First-principles data

AM05 predicts that scheelite-type lead tungsten oxide has an elastic stiffness constant C33 of 89.3 GPa, an elastic stiffness constant C44 of 22.3 GPa and an elastic stiffness constant C66 of 36.6 GPa. HSE predicts that rutile nickelous fluoride (remark: in its own antiferromagnetic order) has a magnetic moment of 0.0 μB/atom.